Formula, Symmetry, System, Theory, Result
BaB2S4, Cc, +2.4% biaxial strain in the (100) plane, PBEsol+D3, strain energy 6.166 meV/atom; average in-plane stress (tensile positive) 1.919 GPa
Pb₂MgSn₂Te₅, "P4mm, no. 99", -, DFT-PBEsol, formation energy per atom -0.21 eV/atom